compound, case, method, remark, "Bader charge QB (reacting Si, TS) [e]", "Bader charge QB (reacting O, TS) [e]"
amorphous SiO2 with 1.4 free OH per nm², "etch step (*O)3Si(OH) + HF(g) + HF(g) → (*O)2SiF(OH) + *OH + HF(g) (HF breaking the Si-O back bond, with a second HF as the proton's relay), at the Si that starts bonded to O at 1.62, O at 1.63, O at 1.65 and O at 1.66 Å, whose 1.66 Å bond breaks, 1.45 nm² cell", r²SCAN+rVV10, "one patch of a glass that a learned potential made; one site of one small amorphous model; the surface is metastable, as it has a lower form; charges from the smooth valence density", 3.24, -1.56